DFT results

Task: estimate the RPBE ΔSCF on r2SCAN+rVV10 geometries result for a surface Ru atom (bonded to 9 Ru, and to C and Al of the adsorbate; 0.1 Å above the adsorbate-free surface's top heavy atom; one of 2 alike) beside the adsorbed product of the step AlMe3 → AlMe2* + Me* on clean Ru(0001) surface (areal coverage of 0.99 per square nanometer) (remark: its lab check passed, but had no case like this; the product may have lower forms).
Answer: Ru 3d5/2 core-level binding energy relative to E_F (calibrated against one experimental peak) 279.74 eV and binding energy offset of the ruthenium 3d5/2 photoemission peak from the substrate's own peak -0.25 eV

Q: What does RPBE ΔSCF on r2SCAN+rVV10 geometries give for a surface Ru atom (bonded to 6 Al and 4 Ru, and to Br of the adsorbate; 0.1 Å above the adsorbate-free surface's top heavy atom; one of 2 alike) beside reacted HBr (split into Br (on Al and Ru) and H (on Ru)) on bare, unpassivated (110) RuAl (areal coverage of 1.00 per square nanometer) (remark: its lab check passed, but had no case like this; its calibration, in a metal, may not carry over; other products may be lower)?
A: The Ru 3d5/2 core-level binding energy relative to E_F (calibrated against one experimental peak) is 278.72 eV.